Calculated properties

Calculations on intermetallic NiCu12Au3 in P4/mmm, tetragonal with DFT-r2SCAN yield a mean Bader atomic volume of nickel of 11.6 Å^3, a mean Bader atomic volume of copper of 11.3 Å^3 and a mean Bader atomic volume of gold of 17.9 Å^3. With DFT-r2SCAN, we obtain for intermetallic V6CoPt in Pm-3, cubic a mean Bader atomic volume of vanadium of 11.0 Å^3, a mean Bader atomic volume of cobalt of 16.4 Å^3 and a mean Bader atomic volume of platinum of 21.9 Å^3. Calculations on intermetallic Mg14FeSn in P-6m2, hexagonal with DFT-r2SCAN yield a mean Bader atomic volume of magnesium of 15.9 Å^3, a mean Bader atomic volume of iron of 55.2 Å^3 and a mean Bader atomic volume of tin of 53.0 Å^3. With DFT-r2SCAN, we obtain for the scandium gallium telluride Sc10Ga3Te3 in P-62m, hexagonal a mean Bader atomic volume of scandium of 14.3 Å^3, a mean Bader atomic volume of gallium of 32.9 Å^3 and a mean Bader atomic volume of tellurium of 35.0 Å^3. With r2SCAN+rVV10, we obtain for C11H7NO2 in P-1, triclinic a mean Bader atomic volume of carbon of 9.9 Å^3, a mean Bader atomic volume of hydrogen of 6.0 Å^3, a mean Bader atomic volume of oxygen of 19.2 Å^3 and a mean Bader atomic volume of nitrogen of 10.7 Å^3. With DFT-r2SCAN, we obtain for WFe2B4 in Immm a mean Bader atomic volume of tungsten of 11.3 Å^3, a mean Bader atomic volume of iron of 9.0 Å^3 and a mean Bader atomic volume of boron of 7.3 Å^3. Calculations on Au6Ga2Sb in C2/m with DFT-r2SCAN yield a mean Bader atomic volume of gold of 21.0 Å^3, a mean Bader atomic volume of gallium of 13.2 Å^3 and a mean Bader atomic volume of antimony of 22.0 Å^3. With DFT-r2SCAN, we obtain for the rhodium niobium germanide Rh2NbGe in I4/mmm, tetragonal a mean Bader atomic volume of rhodium of 15.9 Å^3, a mean Bader atomic volume of niobium of 12.5 Å^3 and a mean Bader atomic volume of germanium of 14.6 Å^3.